DFT results

HfZrC in Imma, spin-orbit: if heavy by the Boltzmann equation for a metal (on r²SCAN's electron-phonon coupling, with PBEsol's spin-orbit correction) → phonon-limited resistivity at 300 K 28.12 μΩ cm, phonon-limited resistivity at 300 K along the best direction in r2SCAN, with any correction for spin-orbit coupling 24.11 μΩ cm, ratio of the highest to the lowest resistivity by direction in r2SCAN, with any correction for spin-orbit coupling 1.42, mean free path of electrons at 300 K in r2SCAN, with any correction for spin-orbit coupling 10.4 nm, Drude lifetime of the electrons at 300 K in r2SCAN, with any correction for spin-orbit coupling 21.7 fs, resistivity at 300 K of a square wire 8 nm wide in r2SCAN, with any correction for spin-orbit coupling 49.9 μΩ cm
PbTh2C in No. 194, spin-orbit: if heavy by the Boltzmann equation for a metal (on r²SCAN's electron-phonon coupling, with PBEsol's spin-orbit correction) → phonon-limited resistivity at 300 K 84.55 μΩ cm, phonon-limited resistivity at 300 K along the best direction in r2SCAN, with any correction for spin-orbit coupling 60.80 μΩ cm, ratio of the highest to the lowest resistivity by direction in r2SCAN, with any correction for spin-orbit coupling 6.35, mean free path of electrons at 300 K in r2SCAN, with any correction for spin-orbit coupling 3.0 nm, Drude lifetime of the electrons at 300 K in r2SCAN, with any correction for spin-orbit coupling 4.3 fs, resistivity at 300 K of a square wire 8 nm wide in r2SCAN, with any correction for spin-orbit coupling 72.8 μΩ cm
CuAl2-type Ta2Ni in I4/mcm, spin-orbit: if heavy by the Boltzmann equation for a metal (on r²SCAN's electron-phonon coupling, with PBEsol's spin-orbit correction) → phonon-limited resistivity at 300 K 47.33 μΩ cm, phonon-limited resistivity at 300 K along the best direction in r2SCAN, with any correction for spin-orbit coupling 33.32 μΩ cm, ratio of the highest to the lowest resistivity by direction in r2SCAN, with any correction for spin-orbit coupling 1.80, mean free path of electrons at 300 K in r2SCAN, with any correction for spin-orbit coupling 2.8 nm, Drude lifetime of the electrons at 300 K in r2SCAN, with any correction for spin-orbit coupling 7.5 fs, resistivity at 300 K of a square wire 8 nm wide in r2SCAN, with any correction for spin-orbit coupling 40.3 μΩ cm
SnTi2C MAX phase, spin-orbit: if heavy by the Boltzmann equation for a metal (on r²SCAN's electron-phonon coupling, with PBEsol's spin-orbit correction) → phonon-limited resistivity at 300 K 14.30 μΩ cm, phonon-limited resistivity at 300 K along the best direction in r2SCAN, with any correction for spin-orbit coupling 11.33 μΩ cm, ratio of the highest to the lowest resistivity by direction in r2SCAN, with any correction for spin-orbit coupling 2.66, mean free path of electrons at 300 K in r2SCAN, with any correction for spin-orbit coupling 9.8 nm, Drude lifetime of the electrons at 300 K in r2SCAN, with any correction for spin-orbit coupling 16.3 fs, resistivity at 300 K of a square wire 8 nm wide in r2SCAN, with any correction for spin-orbit coupling 20.7 μΩ cm
Sn2LiTe3 in No. 164, spin-orbit: if heavy by the Boltzmann equation for a metal (on r²SCAN's electron-phonon coupling, with PBEsol's spin-orbit correction) → phonon-limited resistivity at 300 K 99.86 μΩ cm, phonon-limited resistivity at 300 K along the best direction in r2SCAN, with any correction for spin-orbit coupling 96.62 μΩ cm, ratio of the highest to the lowest resistivity by direction in r2SCAN, with any correction for spin-orbit coupling 1.11, mean free path of electrons at 300 K in r2SCAN, with any correction for spin-orbit coupling 3.0 nm, Drude lifetime of the electrons at 300 K in r2SCAN, with any correction for spin-orbit coupling 5.0 fs, resistivity at 300 K of a square wire 8 nm wide in r2SCAN, with any correction for spin-orbit coupling 126.1 μΩ cm
VNb2C2 in No. 166, spin-orbit: if heavy by phonons alone in r²SCAN, at 300 K → phonon-limited resistivity at 300 K 18.08 μΩ cm, mean free path of electrons at 300 K 7.5 nm
Sc6AsS3 in C2/m, spin-orbit: if heavy by phonons alone in r²SCAN, at 300 K → phonon-limited resistivity at 300 K 34.45 μΩ cm, mean free path of electrons at 300 K in r2SCAN, with any correction for spin-orbit coupling 8.7 nm
Ni4Sr3As4 in No. 12, spin-orbit: if heavy by phonons alone in r²SCAN, at 300 K → phonon-limited resistivity at 300 K 79.14 μΩ cm, mean free path of electrons at 300 K in r2SCAN, with any correction for spin-orbit coupling 2.9 nm